DFT results

| formula | symmetry | functional | result |
|---|---|---|---|
| monoclinic BaSr2BiO6 | P2_1/c | HSE06 hybrid DFT | largest magnitude of the magnetisation integrated over one O-centred atomic sphere 0.30 Bohr magnetons |
| monoclinic Sr2Zn3Ga2 | C2/m | r2SCAN meta-GGA | imaginary part of the interband dielectric function at 0.5 eV 56; imaginary part of the interband dielectric function at 0.75 eV 36; imaginary part of the interband dielectric function at 1 eV 27; imaginary part of the interband dielectric function at 1.25 eV 26; imaginary part of the interband dielectric function at 1.5 eV 18; imaginary part of the interband dielectric function at 2 eV 12 |